Computed values

- amorphous Al2O3 with 7.2 OH/nm², Mo(CO)6 adsorbed on a full inhibitor layer of butanoic acid (bound by nPrCOOH + OH* → C4H7O2* + H2O; 4.5 per nm²), 1.11 nm² supercell: transition-state theory on rev-vdW-DF2//r2SCAN+rVV10 (remark: not checked against measurements; one patch of a glass that a learned potential made; the slab has a lower form; with estimated vibrations) log10 k_des (k_des in s⁻¹) for desorption of the intact molecule at 150 °C 12.8
- oxygen vacancy (V_O) close to the interface between amorphous HfO2 and amorphous InGaZn4O7, a-InGaZn4O7 side, 0.9 Å from interface 2, local coordination 1 Hf + 1 In + 2 Zn, Fermi level at the valence band maximum of a-InGaZn4O7, O2 molecule reference: HISS (remark: one site in one model; a nearby site is lower; a lower state of another sort isn't counted; not converged with the cell's size; a lower structure may be missing; not checked against measurements) formation energy (q = +2) -0.35 eV
- Al3Zr4 in P6/mmm, no. 191, Al self-interstitial: PBEsol + dilute-defect thermodynamics (remark: not checked against measurements; a host atom left its site as it relaxed) low-temperature effective formation energy at exact stoichiometry 4.08 eV
- α-quartz silica in P3_221, no. 154, defect pair of a substitutional C impurity at the Si site and a substitutional Sn impurity at the Si site, charge +1, spin 1/2, about C1 symmetry, nucleus: C with 3 O at 1.26 to 1.29 Å, part of the defect, 2.53 Å from the atom with the most spin: PBEsol on HSE06 geometries isotropic HFCC for ¹³C -0.08 MHz, anisotropic ¹³C HFC A_aniso (A∥ = A_iso + 2A_aniso) 0.87 MHz, N↑ − N↓ in the atom's Voronoi cell -0.001 electrons
- N2 adsorbed on a free sheet of graphene, coverage 0.77 per nm², intact: RPBE-D3//r2SCAN+rVV10 E_slab+ads − E_slab − E_ads,free -0.12 eV
- β-Si3N4(0001) with 6.0 OH/nm² and 6.0 NH/nm², (dimethylamino)trimethylsilane adsorbed, 1.50 nm² supercell: ωB97M-V//r2SCAN+rVV10 (remark: not checked against measurements; the slab has a lower form) molecular adsorption energy (negative if bound) -0.89 eV
- interstitial Au in amorphous As2Se3, q = -1, EF = Eg/2 above the VBM, average of the lowest-energy sites of all cells: PBEsol on r2SCAN geometries (remark: not checked against measurements; a learned potential made the glass; the guest binds to a flaw of the glass in some cells) E_sol vs. bulk Au 0.10 eV, incorporation energy relative to an isolated Au atom -3.63 eV
- VIr3 in Pm-3m, averaged over orientations, single crystal with fully diffuse surfaces: RPBE + a Boltzmann size-effect model (remark: not checked against measurements; its bulk resistivity comes from a calculation that missed its lab check) ρ_film (5 nm, 295 K) 23.2 uOhm cm, ρ_film (10 nm, 295 K) 18.0 uOhm cm, ρ_film (20 nm, 295 K) 15.3 uOhm cm, ρ_film (50 nm, 295 K) 13.6 uOhm cm
- previously adsorbate-free (10-10) face of AlN loaded with 9.7 HBr per square nanometer, 0.93 nm² surface cell: r2SCAN+rVV10 (remark: a rebuilt layer, which a real surface needn't reach; from a provisional projection) ICOHP_avg,before of retained Al–N back bonds for surface Al that ends up bonded to 1 added Br -6.41 eV, post-modification mean ICOHP of surviving back bonds to N at surface Al bonded to 1 added Br -5.31 eV
- an isolated pair of neutral Ti and Tl atoms, lowest electronic state found, head-on collision, by centre-of-mass energy: scalar-relativistic Hartree-Fock (remark: not checked against measurements) closest-approach distance at 300 eV 0.889 Å, closest-approach distance at 1000 eV 0.650 Å, closest-approach distance at 3000 eV 0.462 Å
- gallium zinc oxide (amorphous, 1 Ga per 5 Zn), O atom (bonded to 4 Zn; 3.90 Å from the defect) at an O vacancy (charge +2; the missing O was bonded to 4 Zn; nearest metals Zn at 2.1 Å, Zn at 2.3 Å, Zn at 2.3 Å, Zn at 2.4 Å and Zn at 2.9 Å): r2SCAN (remark: such values missed their lab check; a learned potential made the glass) ¹⁷O quadrupolar coupling constant C_Q -1.82 MHz, quadrupole asymmetry parameter η 0.36
- NHNH* on Ir(211): detailed balance with unit sticking on optB88-vdW//rev-vdW-DF2 (remark: the same calculation in rev-vdW-DF2 missed its lab check on binding energies) log₁₀ of the desorption rate coefficient in s⁻¹ at 200 °C -13.4, log₁₀ of the desorption rate coefficient in s⁻¹ at 300 °C -8.1, log₁₀ of the desorption rate coefficient in s⁻¹ at 400 °C -4.4
- F in place of one Ti atom 3.8 Å below the Si/Ti-terminated Ti5Si3(0001) surface, F relaxes off the site: RPBE on rescaled rev-vdW-DF2 geometries (remark: the same calculation in rev-vdW-DF2 missed its lab check on pure metals) formation energy of substitutional F on the Ti site relative to HF(g) − 1/2 H2(g) and Ti(s) 3.82 eV
- diamond cubic silicon, interstitial As, spin state with total moment 0 μB for defect charge +3 and 1 μB for defect charge +2: HSE06 (remark: the same atoms are lower as another defect; it has rearranged away from the named sites; one charge is never the lowest (negative U); such energies were too low in their lab check) classical (Franck-Condon) emission energy for radiative electron capture at charge +3 0.65 eV, E_opt (vertical), hole photoionization to the valence band from charge +3 0.49 eV
- aqueous cleavage of the Si-N bond of Si(OH)3-NHSiH3 (a cluster model of silicon nitride) by HO2⁻ (keeping its O-O bond), 3 additional explicit H₂O, etchant at 1 mol L⁻¹, associative reaction path: LC-ωPBE-D3(BJ)/SMD//B3LYP-D4 (remark: this method missed its lab check) ΔG of the reactant complex vs. separated reactants (25 °C) -12.7 kJ/mol, Gibbs free energy of the first transition state (Si-O bond formation) relative to the separated reactants at 25 °C 36.6 kJ/mol, G(first intermediate, adduct) − G(separated reactants) at 25 °C 12.7 kJ/mol, G_rel of the 2nd TS (H transfer, 25 °C, reference: reactants at infinite separation) 39.1 kJ/mol, free energy of intermediate 2 (an adduct) with respect to the isolated reactants at 25 °C 25.2 kJ/mol, relative Gibbs energy of the third transition state (hydrogen transfer, 25 °C, separated reactants = 0) 29.6 kJ/mol
- Ruddlesden-Popper Sr3Ti2O7 in which potassium occupies 2 of the Sr sites and tantalum occupies 2 of the Ti sites in each 2-formula-unit cell, lowest-energy config. found, stress σ = 0, s.g. C2: PBEsol (remark: not checked against measurements) calculated band gap 2.18 eV